Calculated properties

Calculations on CMo2N2Nb [P3m1] with DFT (PBEsol) yield a density of 8.754 g/cm³, a mean distance to the nearest neighbour of 2.167 Å, a lattice constant a of 2.898 Å, a lattice constant c of 8.472 Å and a mean distance from the Mo site to its 6 nearest neighbours of 2.163 Å. With DFT (PBEsol), we obtain for C2HfNb [P4/mmm] a density of 10.61 g/cm³, a mean distance to the nearest neighbour of 2.256 Å, a mean distance from Hf to its 6 nearest neighbours of 2.261 Å and a mean distance from Nb to its 6 nearest neighbours of 2.261 Å. Calculations on LaGa6 [Pm-3m] with DFT (r2SCAN) yield a density of 4.702 g/cm³, a mean distance to the nearest neighbour of 2.549 Å, a lattice constant a of 5.817 Å and a mean distance from the Ga site to its 5 nearest neighbours of 2.463 Å. With DFT (PBEsol), we obtain for rock-salt NbC [Fm-3m] (-0.8% biaxial strain in the (001) plane) a density of 8.010 g/cm³, a mean distance to the nearest neighbour of 2.207 Å, a shortest distance from Nb to its first shell of neighbours of 2.207 Å, a longest distance from Nb to its first shell of neighbours of 2.232 Å and a strain normal to the (001) plane of 0.330 %. Experiment gives unstrained NbC (Fm-3m) a density of 7.78 g/cm³ (theoretical density).